First-principles data

Zr_Al at the Σ3 (111)[1-10] STGB in CsCl-type NiAl, one segregated atom for every 0.57 nm² of boundary; r²SCAN (remark: not checked against measurements); minimum segregation energy over all sites, relative to a substitutional site in bulk NiAl (negative if bound): -1.05 eV